{"formula": "ZrSn2", "sg": "P6422", "xc": "WC", "computed energy band gap [eV]": 0.00}
{"formula": "CBr₃F", "sg": "No. 62", "case": "at 6 gigapascals", "xc": "rVV10", "remark": "doubtful", "hole effective mass (harmonic mean over directions) [mₑ]": 1.425}
{"formula": "Ca₂NbO₃", "sg": "No. 12", "xc": "PET-OMat-S (machine-learned potential)", "modulus of rigidity (Hill average) [GPa]": 72.97, "Hill Young's modulus E_H [GPa]": 182.8, "maximum zone-centre phonon frequency ω_max of the modelled cell [1/cm]": 444.9, "ν (Hill average)": 0.252, "v_L (polycrystal) [km s⁻¹]": 6.765, "shear sound speed (polycrystalline) [km s⁻¹]": 3.893}
{"formula": "CCl₃F₃Ge", "sg": "No. 12", "case": "uniaxial [100] strain of +2%", "xc": "r2SCAN+D3(BJ)", "mean atomic volume [Å³ per atom]": 21.9}
{"formula": "CsK2Ag3C6", "sg": "C2/m", "case": "on the lattice of RbK2Ag3C6", "xc": "GGA-PBEsol", "hole effective mass (harmonic mean over directions) [mₑ]": 0.921}
{"formula": "CrPt₅P", "sg": "No. 123", "case": "120° spin spiral", "xc": "GGA-PBEsol", "density of electronic states g(E) within roughly 0.4 eV on either side of the Fermi level [states/eV per atom]": 0.798, "largest atomic spin magnetic moment [Bohr magnetons]": 2.928, "magnetic energy difference ΔE vs. the FM-start calculation [meV per Cr atom]": 96.89}
{"formula": "Cu₂Ni₃Sn₂", "sg": "No. 8", "xc": "r²SCAN", "mean atomic volume [Å³ per atom]": 15.1}
{"formula": "Pt₂Pd₃Ni₃", "sg": "No. 47", "xc": "GGA-PBEsol", "ρ [g/cm3]": 13.90, "avg. NN distance r_NN [Å]": 2.609, "unit-cell parameter a [Å]": 3.793, "lattice parameter b [Å]": 3.794, "c-axis length [Å]": 7.352, "average distance from the Pt site to its 12 nearest neighbors [Å]": 2.656}
{"formula": "Cd₄Mg₃ZnS₂Te₆", "sg": "No. 8", "xc": "MVS", "computed energy band gap [eV]": 2.27}
{"formula": "MnB₄", "sg": "No. 71", "case": "under biaxial strain of +1.5% in the (001) plane", "xc": "r²SCAN", "magnetic moment per atom [μB/atom]": 0.13}
{"formula": "SrNiPt3S5O3", "sg": "Cm", "xc": "r2SCAN+rVV10", "largest atomic spin magnetic moment [Bohr magnetons]": 1.434}
{"formula": "ordered Ta₁.₅Nb₀.₅O₃", "sg": "No. 2", "case": "uniaxial [100] strain of +2.4%", "xc": "r²SCAN", "computed minimum direct band gap [eV]": 0.690}
{"formula": "Co₂Pt₂NiAl₅", "sg": "No. 38", "case": "uniaxial [010] strain of -1.2%", "xc": "GGA-PBEsol", "magnetic moment per atom [μB/atom]": 0.08}
{"formula": "Hf2PtNiGe2", "sg": "R3m", "xc": "MACE-MPA-0 (machine-learned potential)", "mean atomic volume [Å³ per atom]": 18.2}
{"formula": "Au2CuIn", "sg": "I4/mmm", "xc": "GGA-PBEsol", "computed energy band gap [eV]": 0.00}
{"formula": "Pb₂Hg₂S₃Te", "sg": "No. 160", "xc": "r2SCAN-L", "computed energy band gap [eV]": 0.44}